Computed values

Task: estimate the r2SCAN+rVV10 result for one H2 molecule in glassy Si₄O₅N₂ (bottleneck in one glass cell, saddle-point geometry, ring composition 7 Si + 3 N + 4 O, center-to-nearest-atom distance 2.22 Å in the unperturbed host, shortest contact r(H···O) = 2.25 Å) (remark: a learned potential made the glass).
Answer: molecular Bader charge 0.00 e, molecular bond length 0.743 angstrom, greatest distance moved by any atom of the glass 0.17 angstrom and E_strain (glass) 0.07 eV

Task: estimate the r2SCAN+rVV10 result for an O atom (bonded to C; O-C 1.14 Å; one of 3 alike) of intact adsorbed Mo(CO)6 on O-covered Mo(110) (0.50 ML, threefold sites, 2×1) (at a coverage of 0.89/nm²) (remark: at best metastable, as a reacted form is lower).
Answer: perpendicular height above the outermost heavy atom of the adsorbate-free substrate 2.8 angstrom

Q: What does LAK on r2SCAN geometries give for an In atom (bonded to 5 O; to 6 O without the defect; 3.50 Å from the defect) at interstitial H (charge -1; as H on metal; nearest metals In at 1.8 Å, In at 2.0 Å, Ga at 2.4 Å, In at 2.9 Å and In at 3.5 Å) in amorphous In-Ga-O with In:Ga = 3:1 (remark: such values missed their lab check, which had only other elements; a learned potential made the glass; usually not the lowest form at this charge; includes a lasting rearrangement of the glass)?
A: The ¹¹⁵In NMR quadrupolar coupling parameter C_Q is -180 MHz.

Q: What does HISS give for zinc on the aluminum site near the interface of a-Al₂O₃ on a-InGaZn₄O₇ (within a-Al₂O₃, 5.2 Å beyond interface 1, first shell of 4 O) (remark: one site in one model; the same calculation in HSE06 missed its lab check)?
A: The Fermi level above the amorphous InGaZn₄O₇ VBM at which charge states +1 and -1 have equal formation energy is 1.43 eV.

Task: estimate the GGA-PBEsol result for the band of the rock of NH2 bonded to two Si (one mode per cell) at the reacting site before the step N-MoCl4* + NH3 → N-MoCl3(NH2)* + HCl (earlier: MoCl5 binds at N-H and loses Cl as HCl; one surface proton had also moved) on NH₂/NH-terminated β-Si₃N₄(0001) (6.0 NH₂ nm⁻², 6.0 NH nm⁻²) (slab model with a cell area of 1.5 nm²) (remark: not checked against measurements; less sure, as it couples to atoms that were held).
Answer: integrated IR absorption intensity per cell, polarised along the surface normal 3.3 km/mol

Task: estimate the PBEsol (partly with r2SCAN force constants) + T-matrix and Boltzmann transport result for Na on C's site in C [Fd-3m] (neutral, 3 unpaired electrons, 1e20 defects/cm³) (remark: the same calculation in r2SCAN missed its lab check; leaves out scattering by the defect's spin or reorientation; from a small supercell, whose images affect the defect strongly; rough, as a distortion around the defect is nearly unstable).
Answer: κ_L (300 K, defect mass perturbation only) 1310 W m-1 K-1 and phonon thermal conductivity at 300 K with defect-induced force-constant changes but no mass difference 584 W m-1 K-1

Q: What does HSE06 on r2SCAN geometries give for a Ga atom (bonded to 4 O; to 5 O without the defect; 2.18 Å from the defect) at an O vacancy holding one H (charge +1; as H on metal; the missing O was bonded to 1 In, 1 Ga and 2 Zn; nearest metals Zn at 1.7 Å, Zn at 1.9 Å, Ga at 2.2 Å, In at 2.5 Å and Zn at 3.1 Å) in low-density a-InGaZnO₄ (ρ = 4.75 g/cm³) (remark: such values missed their lab check; a learned potential made the glass)?
A: The NQCC C_Q for Ga-71 is 33.0 MHz.

Q: What does r²SCAN give for H_O (one H on an O site) in amorphous In-Ga-Zn oxide with In:Ga:Zn = 1:1:2 (charge -1, with H bonded to Zn at 1.85 Å, In at 1.95 Å, Zn at 1.99 Å, and 2.56 Å from the nearest O) (remark: a learned potential made the glass; this method's wavenumbers just missed their lab check)?
A: The largest harmonic wavenumber of the hydrogen vibrations is 1223 cm-1 and the net Bader charge of H is -0.50 e.

Task: estimate the B2GP-PLYP-D3(BJ)//ωB97X-D3(BJ) result for the gas-phase dissociative electron attachment e⁻ + CoCp(CO)(N2) → Co(CO)(N2)⁻ + Cp (remark: not checked against measurements; the double hybrid and the other functionals disagree; a ground state's spin is unsure).
Answer: thermochemical reaction threshold ΔE(0 K) 3.79 eV

Q: What does HSE give for Mg on Al's site next to a vacancy of O in alpha-Al2O3 [R-3c] (charge 0, spin 1/2, about C1 symmetry, nucleus: Mg with 5 O at 1.94 to 2.08 Å, part of the defect, 3.28 Å from the atom with the most spin) (remark: the isotropic part lacks core polarization)?
A: The ²⁵Mg principal hyperfine coupling constant of smallest magnitude is -19.2 MHz, the ²⁵Mg principal hyperfine coupling constant of intermediate magnitude is -19.3 MHz and the largest-magnitude ²⁵Mg A-tensor eigenvalue is -25.7 MHz.

Q: What does ωB97M-V//ωB97X-D3(BJ) give for the gas-phase DEA reaction AsClBr + e⁻ → AsBr⁻ + Cl (remark: not checked against measurements)?
A: The thermochemical reaction threshold ΔE(0 K) is 1.74 eV.

Q: What does HISS give for O vacancy with 2 added H atoms near the amorphous HfO₂/amorphous In₂O₃ interface (5.4 Å into the a-HfO₂ from interface 1) (remark: one site in one model; shallow levels aren't counted; the passivant doesn't stay bonded at the defect; a nearby site is lower; a lower state of another sort isn't counted)?
A: The stable charge state q for any E_F in the a-In₂O₃ gap is 4 e.